Calculated properties

Within r²SCAN+rVV10, F$_2$ on clean monoclinic HfO$_2$(-111) (coverage 0.76 per nm², reacted: split into 2 × F (on Hf), 1 F-F bond opened) is found to have a d$_{min}$(F_ads-Hf_surf) of 2.05 Å.